DFT results

[LC-ωPBE-D3(BJ)/SMD//B3LYP-D4] Si-O bond breaking by F⁻(aq) in SiO₂ modeled as a SiF₃-OSiH₃ cluster, 1 extra explicit H2O, 1 M etchant, associative mechanism (remark: this method missed its lab check; with so few waters the separated reactants lie too high, so the etchant seems too reactive): ΔGRC relative to isolated reactants (T = 25 °C) = 28.9 kJ/mol, relative Gibbs energy of intermediate 1 (adduct, 25 °C, separated reactants = 0) = -46.9 kJ/mol, relative Gibbs energy of TS2 (Si-F formation and H transfer, 25 °C, separated reactants = 0) = 19.7 kJ/mol, ΔG of the second intermediate vs. separated reactants (adduct, 25 °C) = -52.1 kJ/mol, ΔG‡ for H transfer via TS3 measured from the separated reactants at 25 °C = 4.4 kJ/mol, free energy of adduct intermediate IM3 with respect to the isolated reactants at 25 °C = -30.0 kJ/mol
[ωB97X-D3(BJ)] gaseous Si(OCH3)3(OH): electric dipole magnitude = 0.35 D